compound  system  method  remark  result
amorphous In2O3  O atom (bonded to 4 In; 2.99 Å from the defect) at interstitial H (charge +1; as a hydroxyl; nearest metals In at 2.6 Å, In at 2.6 Å, In at 2.9 Å, In at 3.0 Å and In at 3.2 Å)  r²SCAN  such values missed their lab check; a learned potential made the glass  nuclear quadrupole coupling constant C_Q of ¹⁷O 2.49 MHz; asymmetry parameter η of the electric field gradient tensor 0.66
amorphous InGaZnO<sub>4</sub> with a low mass density of 5.24 g cm⁻³  O atom (bonded to 1 In and 2 Ga at 1.86 to 2.11 Å), quenched, defect-free, sample ID 1  r2SCAN with semicore states  such values missed their lab check; a learned potential made the glass  nuclear quadrupole coupling constant C_Q of ¹⁷O 5.32 MHz
amorphous phase of In-Ga-Zn-O with 1:3:2 cation stoichiometry  O atom (bonded to 2 Ga and 1 Zn at 1.83 to 2.21 Å), quenched, defect-free, sample ID 2  LAK on r2SCAN geometries  such values missed their lab check; a learned potential made the glass  nuclear quadrupole coupling constant C_Q of ¹⁷O 4.20 MHz
amorphous In-Ga oxide (In:Ga = 1:1)  O atom (bonded to 4 In; 2.25 Å from the defect) at an O vacancy (charge +2; the missing O was bonded to 2 In and 1 Ga; nearest metals In at 2.1 Å, In at 2.4 Å, Ga at 2.6 Å, Ga at 3.6 Å and In at 3.7 Å)  HSE06 on r2SCAN geometries  such values missed their lab check; a learned potential made the glass; includes a lasting rearrangement of the glass  nuclear quadrupole coupling constant C_Q of ¹⁷O 2.16 MHz
amorphous In-Zn oxide (In:Zn = 1:1)  O atom (bonded to 3 In; 3.43 Å from the defect) at an O vacancy holding one H (charge +1; as H on metal; the missing O was bonded to 4 In; nearest metals In at 2.1 Å, In at 2.2 Å, In at 2.8 Å, Zn at 3.2 Å and In at 3.2 Å)  r²SCAN  such values missed their lab check; a learned potential made the glass; includes a lasting rearrangement of the glass  nuclear quadrupole coupling constant C_Q of ¹⁷O 5.58 MHz; asymmetry parameter η of the electric field gradient tensor 0.38
amorphous phase of In-Ga-Zn-O with 2:1:1 cation stoichiometry  O atom (of a hydroxyl; neighbours Zn at 1.99 Å (which has 4 O), In at 2.23 Å (6 O), In at 2.35 Å (7 O); H at 0.969 Å; 0.97 Å from the defect) at interstitial H (charge -1; as a hydroxyl; nearest metals Zn at 2.3 Å, In at 2.6 Å, In at 2.7 Å, In at 3.0 Å and In at 3.0 Å)  r²SCAN  such values missed their lab check; a learned potential made the glass; it may ionize in a larger cell; metals trap two of the electrons, and in HSE06 such forms are almost never as stable as charge +1  nuclear quadrupole coupling constant C_Q of ¹⁷O -6.93 MHz; asymmetry parameter η of the electric field gradient tensor 0.43
amorphous In-Ga-Zn oxide (In:Ga:Zn = 3:1:2)  O atom (bonded to 1 In, 1 Ga and 2 Zn; 3.38 Å from the defect) at an O vacancy (charge 0; the missing O was bonded to 1 In, 1 Ga and 2 Zn; nearest metals Ga at 1.7 Å, Zn at 1.8 Å, Zn at 1.9 Å, In at 2.6 Å and Ga at 3.3 Å)  LAK on r2SCAN geometries  such values missed their lab check; a learned potential made the glass  nuclear quadrupole coupling constant C_Q of ¹⁷O -2.68 MHz
amorphous In-Ga-Zn oxide (In:Ga:Zn = 2:1:2)  O atom (bonded to 2 In and 2 Zn; 2.79 Å from the defect) at an O vacancy (charge +2; the missing O was bonded to 1 Ga and 3 Zn; nearest metals Ga at 2.1 Å, Zn at 2.2 Å, Zn at 2.3 Å, Zn at 2.7 Å and Zn at 3.2 Å)  LAK on r2SCAN geometries  such values missed their lab check; a learned potential made the glass; includes a lasting rearrangement of the glass  nuclear quadrupole coupling constant C_Q of ¹⁷O -1.13 MHz
amorphous phase of In-Ga-Zn-O with 3:1:1 cation stoichiometry  O atom (bonded to 3 In and 1 Ga; 2.85 Å from the defect) at interstitial H (charge +1; as a hydroxyl; nearest metals In at 2.4 Å, In at 2.5 Å, In at 2.6 Å, Ga at 3.1 Å and In at 3.1 Å)  LAK on r2SCAN geometries  such values missed their lab check; a learned potential made the glass; the sign means little, as η is near 1  nuclear quadrupole coupling constant C_Q of ¹⁷O -1.46 MHz